r²SCAN predicts that trigonal LiNb2CO2 [#164] has a surface energy weighted by Wulff facet area fractions of 1.15 J/m^2, a largest {hkl} Wulff area fraction of 66 %, a flatness of the Wulff construction of 1.64, an equilibrium crystal shape (ECS) elongation of 1, a sphericity Ψ of the equilibrium particle shape of 0.82 and a formation energy E_f of 5 nm NPs of -1.763 eV atom⁻¹.